First-principles data

We ran LDA on rescaled PBEsol geometries on the (301) facet of AlNi in Pm-3m (off-axis (100) (Al termination), non-reconstructed, step termination of lowest PBEsol energy at midpoint μ, min. coordination 8 at Al, aluminum deficiency of 0.5 atoms/period after accounting for bulk and terraces) (remark: not checked against measurements) and found that its surface energy γ (chemical potentials midway between the pure elements' limits) is 2.15 J m-2. We ran PBEsol with a finer k-mesh on r²SCAN+rVV10 geometries on a shorted capacitor of tetragonal (P4mm) PbTiO3 (001) between Pt(001) electrodes (16 cation planes thick, ending in TiO2 below and PbO above, fcc Pt strained to fit the film, abrupt single-domain model, polarized toward the top interface) (remark: the same calculation in HSE06 missed its lab check) and found that its electron injection barrier at the electrode from which the polarization points away is 0.80 eV, its electron barrier Φe at the interface with positive bound polarization charge is 0.74 eV, its Schottky barrier for holes ΦBp (P away from the contact) is 0.90 eV and its hole barrier height for polarization directed toward the interface is 0.96 eV. When NiF surface species on a NiSi2(111) slab with silicon termination is calculated with RPBE//rev-vdW-DF2 (remark: the same calculation in rev-vdW-DF2 missed its lab check), the E_form (ref. Ni(s), HF(g), H2(g)) is -0.17 eV. When the gas-phase dissociative ionization e⁻ + SnH2(OMe2) → SnH2 + Me2O⁺ + 2 e⁻ is calculated with ωB97M-V//ωB97X-D3(BJ) (remark: not checked against measurements), the Eth (thermochemical, 0 K) is 10.38 eV. When the gas-phase reaction Te(iBu)2 → Te(iBu) + iBu is calculated with a collision-limit estimate on ωB97M-V//PBE0-D3(BJ) (remark: not checked against measurements), the upper limit of log10 k∞ (k∞ in s⁻¹) at 200 °C is -3.6, the upper limit of log10 k∞ (k∞ in s⁻¹) at 300 °C is 0.6 and the upper limit of log10 k∞ (k∞ in s⁻¹) at 400 °C is 3.6. When chromium in an interstitial position (Cr_i) in As2Se3 in C2/m (using elemental reference phases for the atomic chemical potentials) is calculated with r²SCAN+rVV10 with HSE06 band edges (remark: a lower state may be missing; not checked against measurements), the defect formation energy with EF halfway between the VBM and CBM is -0.02 eV and the q minimizing the formation energy E_f(q) at EF = Eg/2 above the VBM is 2 e. We ran r²SCAN+rVV10//rev-vdW-DF2 on the surface reaction HCHO* → CH2* + O* on the Si-terminated PtSi(011) surface (axes b < a < c) (remark: the same calculation in rev-vdW-DF2 missed its lab check) and found that its activation barrier relative to the adsorbed reactant is 1.08 eV and its apparent activation energy relative to the gas-phase reactant is -1.27 eV. We ran rev-vdW-DF2 on r²SCAN+rVV10 geometries on the reaction Si-Si + HCl → Si-Cl + H-Si of one molecule with one Si-Si bond in a-SiC:H with 42 at.% H (modeled as Si40C44H60) (for one 2.4 Å bond taken as typical, with Si (coordinated to 3 C and 1 Si, at 89°, 111° and 119° to the bond) displaced from the attacked Si (coordinated to 1 H, 1 C and 2 Si)) (remark: not checked against measurements; the glass is a bond-switching model) and found that its pre-reactive complex energy relative to the separated reactants (free molecule and empty glass) is -0.18 eV. When an O atom (bonded to 2 Ga and 1 Zn; 3.95 Å from the defect) at an O vacancy holding two H (charge +2; as one H on metal and a hydroxyl; the missing O was bonded to 1 Ga and 3 Zn; nearest metals Ga at 1.8 Å, Zn at 2.1 Å, Zn at 2.3 Å, Zn at 2.8 Å and Zn at 3.3 Å) in a-InGaZnO (In:Ga:Zn = 1:3:6) is calculated with r²SCAN (remark: not checked against measurements; a learned potential made the glass; the structure isn't a minimum in HSE06; without the cell's charged background, about 0.2 eV higher per unit of positive charge; with the core hole its sign may differ), the initial-state O 1s core-level binding energy shift relative to the O average in the defect-free film is -0.28 eV and the initial-state contribution to the O 1s binding energy shift, referenced to the same atom with no defect present is -0.01 eV. We ran rev-vdW-DF2 on the Langmuir–Hinshelwood step TiH(CH3)Cl2* + H* → Ti(CH3)Cl2* + H2* on the Al-terminated (110) face of γ-TiAl (remark: the saddle is only one stage's, and another may be higher; DFT didn't follow the whole path) and found that its length of the breaking Ti-H bond in the transition state is 1.82 Å, its hydrogen–hydrogen distance in the transition state (bond being made) is 1.31 Å, its magnitude of the imaginary frequency at the transition state in the rigid-slab approximation is 452 cm-1, its net Bader charge on the adsorbate in the activated complex is -1.74 e and its zero-point energy correction to the forward activation energy is -0.07 eV. We ran ωB97M-V//ωB97X-D3(BJ) on the gas-phase dissociative electron attachment e⁻ + Te(NMe2)2 → Te(NMe2) + NMe2⁻ (remark: not checked against measurements) and found that its Eth (thermochemical, 0 K) is 1.26 eV. We ran HSE06 on r²SCAN geometries on a Ga atom (bonded to 5 O; 3.27 Å from the defect) at interstitial H (charge -1; as H on metal; nearest metals Zn at 1.7 Å, Zn at 1.7 Å, In at 2.6 Å, Ga at 3.3 Å and Zn at 3.3 Å) in amorphous InGaZnO4 (remark: such values missed their lab check; a learned potential made the glass; usually not the lowest form at this charge) and found that its C_Q (e²qQ/h) of ⁷¹Ga is 13.9 MHz. When a C dangling bond back-bonded to three Si atoms near the interface of SiO2 on the polar (0001) and (000-1) faces of 4H-SiC (0.8 Å into the 4H-SiC from interface 2, the C face, (000-1), of 4H-SiC against SiO2, total charge 0, reaction: C-H + H2O → C-OH + H2) is calculated with r²SCAN + harmonic transition-state theory (remark: one path at one site in one model; only H's modes are counted, with one too many at the saddle; no tunnelling; not checked against measurements), the kH/kD for the forward reaction at 125 °C is 2.0, the kH/kD for the forward reaction at 400 °C is 1.4, the kH/kD for the reverse reaction at 125 °C is 0.8 and the kH/kD for the reverse reaction at 400 °C is 1.0. We ran B2GP-PLYP-D3(BJ)//ωB97X-D3(BJ) on the gas-phase dissociation SnCl2(OMe2) → SnCl2 + Me2O (remark: not checked against measurements) and found that its BDE at 0 K is 0.78 eV. When a Si atom (bonded to N and 3 C) of intact adsorbed trimethyl(pyrrolidino)silane on bare TiN (100) substrate (surface coverage 0.86 nm⁻²) is calculated with r²SCAN ΔSCF on r²SCAN+rVV10 geometries (remark: its lab check passed, but had no case like this; the hole is probably overscreened in this small cell), the Si 2p3/2 core-level binding energy (CLBE, Fermi-level reference, aligned to one measured peak) is 102.53 eV. When a Ga atom (neighbours O at 1.84, 1.86 and 1.92 Å; nearest metal In at 3.00 Å; 1.65 Å from the defect) with the most spin in its sphere at an O vacancy (charge +1; the missing O was bonded to 1 In, 1 Ga and 1 Zn; nearest metals Ga at 1.6 Å, In at 2.3 Å, Zn at 2.6 Å, Ga at 3.4 Å and Zn at 3.5 Å) in a-InGaZnO (In:Ga:Zn = 2:1:1) is calculated with LAK on r²SCAN geometries (remark: not checked against measurements; a learned potential made the glass; the isotropic part lacks core polarization; this form is never the stable one in HSE06), the ⁶⁹Ga Fermi-contact hyperfine constant is 1918 MHz, the gallium-69 principal hyperfine value of least magnitude is 1842 MHz, the ⁶⁹Ga hyperfine principal value (intermediate in magnitude) is 1843 MHz and the gallium-69 principal hyperfine parameter A of largest magnitude is 2069 MHz. When the recoil ejection of Al from the surface of bare Al(100) (kick 50° from the outward normal at a random open azimuth to the Al atom, which has 8 Al-Al bonds to the surface and is outermost, 1.27 nm² cell at 0 K) is calculated with r²SCAN molecular dynamics (remark: this method missed its lab check on differences between elements' cohesive energies; it passes close to another atom; from the kinematics of one elastic head-on hit from behind, so not a sputtering threshold), the binary-collision lower limit on the He ion energy needed for the threshold recoil is 17.2 eV, the binary-collision lower limit on the Ne ion energy needed for the threshold recoil is 7.91 eV, the binary-collision lower limit on the Ar ion energy needed for the threshold recoil is 8.04 eV, the binary-collision lower limit on the Kr ion energy needed for the threshold recoil is 10.5 eV, the binary-collision lower limit on the Xe ion energy needed for the threshold recoil is 13.7 eV and the incident e⁻ energy at the onset of ejection by direct momentum transfer is 87.7 keV. We ran PW6B95-D3(BJ)//ωB97X-D3(BJ) on the gas-phase reaction Si(CH3)3(OCH3) + B(OH)(OSiH3)2 → Si(CH3)3(OB(OSiH3)2) + CH3OH (second reactant: a molecular model of boron's hydroxyl; surface modeled: silica) (remark: not checked against measurements) and found that its enthalpy barrier at 298 K with respect to the free reactants on the singlet potential energy surface is 106.5 kJ/mol. When a copper dopant on a titanium site (Cu_Ti) in tetragonal TiPbO3 in P4mm is calculated with HSE (remark: this method missed its lab check on levels), the 0–0 transition energy for hole capture starting from charge state -3 is 2.31 eV, the reorganisation energy λ for hole capture by a centre of charge -3 is 1.23 eV, the mean phonon energy ħω for hole capture at q = -3 is 51 meV, the lower bound on the Huang–Rhys factor S for hole capture in charge state -3 is 24.1, the ΔEb (classical, nonradiative hole capture, q = -3) is 0.24 eV and the PL peak position for radiative hole capture by the -3 charge state is 1.08 eV. When decohesion at a (111) layer of tin atoms substituting for gold in Au in Fm-3m (Sn coverage 3.39 atoms nm⁻² or 1 per 4 primitive 1×1 cells, no net cell charge, cleavage through a 2.38 Å interlayer gap) is calculated with RPBE on rescaled r²SCAN geometries (remark: the same calculation in r2SCAN missed its lab check), the relaxed ΔW_sep per Sn atom (bulk-to-surface E_seg, negative if embrittling) is -0.55 eV and the relative change in relaxed cleavage energy compared with the pristine crystal is -27.0 %. We ran r²SCAN+rVV10 on initially bare CoSi2(111), ending in a Si-Co-Si trilayer, after adsorbing 0.9 F per nm² (1.10 nm² surface cell) (remark: from a provisional projection) and found that its average F–Si ICOHP of added F bonded to 1 Si is -7.89 eV and its average F–Si ICOBI of added F atoms coordinated to 1 Si is 0.63. When the reaction CH2N* → CH2* + N* on Ni-terminated δ-Ni2Si(100) (axes b < a < c) is calculated with rev-vdW-DF2 (remark: this method missed its lab check), the activation barrier relative to the adsorbed reactant is 1.39 eV. When an isolated neutral V–Cu atom pair (different orbitals for different spins, lowest state found) is calculated with scalar-relativistic r²SCAN, the ⟨S**2⟩ at r = 0.5 Å is 2.01, the ⟨S**2⟩ at r = 0.6 Å is 6.03, the ⟨S**2⟩ at r = 0.7 Å is 6.03, the ⟨S**2⟩ at r = 0.8 Å is 6.03, the ⟨S**2⟩ at r = 0.9 Å is 6.03 and the ⟨S**2⟩ at r = 1 Å is 6.02. When the band of the antisymmetric Hf-O stretch of O bonded to two Hf (mixed with the skeletal bend at Hf bonded to seven O; one mode per cell) at the reacting site after the step O-H* + Hf(OMe)4 → O-Hf(OMe)3* + MeOH on hydroxylated monoclinic HfO2(-111), with 2.3 terminal OH and 2.3 bridging OH per nm² (1.3 nm² cell) is calculated with GGA-PBEsol (remark: the product may have lower forms), the average length of the stretching bonds is 1.937 Å. When the etch step (*O)3SiF + HCl(g) → (*O)2SiClF + *OH (HCl breaking the Si-O back bond) on hydroxylated (101) surface of α-cristobalite SiO2 with 4.9 single silanol groups nm⁻² (1.63 nm² surface cell) is calculated with ωB97M-V//r²SCAN+rVV10 with a CCSD(T) cluster correction (remark: r2SCAN+rVV10 missed its lab check on barriers), the intrinsic barrier from the adsorbed state is 1.74 eV, the ΔETS (relative to the separated reactants) is 1.31 eV and the energy barrier for the back reaction is 0.40 eV. We ran DD-r²SCAN on S on Si's site next to Sn on Si's site in diamond cubic Si in Fd-3m (net spin 1 μB at charge +1 and 0 μB at charge 0) (remark: such values missed their lab check) and found that its E(q = +1, Req of q = 0) − E(q = +1, Req of q = +1) is 0.02 eV, its dimensionless Huang–Rhys coupling constant S for the defect relaxing in charge state +1 from its charge 0 geometry is 0.53, its effective phonon frequency ħΩ for charge state +1 in the +1/0 configuration coordinate diagram is 33 meV, its E(q = 0, Req of q = +1) − E(q = 0, Req of q = 0) is 0.02 eV, its dimensionless Huang–Rhys coupling constant S for the defect relaxing in charge state 0 from its charge +1 geometry is 0.53 and its effective phonon frequency ħΩ for charge state 0 in the +1/0 configuration coordinate diagram is 33 meV. When gaseous GeBr2I⁻ (singlet, anion of: dibromoiodogermyl radical) is calculated with ωB97X-D3(BJ), the zero-point vibrational energy is 0.058 eV. When the metal atom (of those within 4 Å) whose 1s level changes most at interstitial H (charge +1) in a-InGaZnO (In:Ga:Zn = 2:3:1) is calculated with HSE06 on r²SCAN geometries (remark: such values missed their lab check; a learned potential made the glass), the magnitude of the ⁷¹Ga quadrupole coupling constant C_Q, averaged over 5 sites where the metal is Ga is 18.9 MHz, the ⁷¹Ga QCC magnitude (C_Q), min. of 5 sites where the metal is Ga is 8.5 MHz, the ⁷¹Ga nuclear quadrupole coupling constant C_Q (largest absolute value, 5 sites with Ga in that position) is 26.3 MHz and the std. dev. (1σ) of abs(C_Q) for ⁷¹Ga over 5 sites where the atom is Ga is 7.7 MHz. We ran transition-state theory on rev-vdW-DF2//r²SCAN+rVV10 on the reaction butanal → C4H7O* + H* (by C-H scission) on OH-terminated a-WO3 (4.1 OH/nm²) as a model for tungsten native oxide (10 Pa gas pressure, 1.46 nm² cell) (remark: this method missed its lab check on sticking probabilities; a higher saddle may lie on the way; an unconfirmed saddle; its electronic state is in doubt; one patch of a glass that a learned potential made; the product can fall back, so it assumes a further step that takes 1 s; with estimated vibrations) and found that its log10 of the net turnover frequency in s⁻¹ at 150 °C, neglecting competing reactions is -18.2, its log10 of the net turnover frequency in s⁻¹ at 250 °C, neglecting competing reactions is -15.1, its log10 of the net turnover frequency in s⁻¹ at 350 °C, neglecting competing reactions is -14.4 and its log10 of the net turnover frequency in s⁻¹ at 450 °C, neglecting competing reactions is -14.4. We ran scalar-relativistic PBE0 on an isolated neutral Co–Nb atom pair (lowest electronic state found, head-on collision, vs. center-of-mass energy) (remark: not checked against measurements) and found that its minimum internuclear distance at a collision energy of 1000 eV is 0.597 Å and its minimum internuclear distance at a collision energy of 3000 eV is 0.4171 Å. We ran ωB97X-D3(BJ) on gaseous TaCl2(OEt)⁻ (doublet, anion of: dichloro(ethoxo)tantalum) and found that its min. Ta-Cl distance (centre to ligand) is 2.368 Å, its longest Ta(center)–Cl(ligand) distance is 2.386 Å, its internuclear separation R(Ta–O) is 1.871 Å, its angle between two Ta–Cl bonds is 102 degrees, its smallest Cl–Ta–O bond angle is 119 degrees and its widest Cl–Ta–O angle is 139 degrees. When a Si dangling bond (backed by three Si, a centre of the Pb family) with P in place of the Si near the interface of SiO2/Si(001) (model 3) (in the silicon, 0.9 Å away from interface 1) is calculated with r²SCAN (remark: one site in one model; not checked against measurements), the passivation reaction energy (negative if exothermic) exchanging atoms with black P and Si (Fermi level at mid-gap of Si) is -1.61 eV.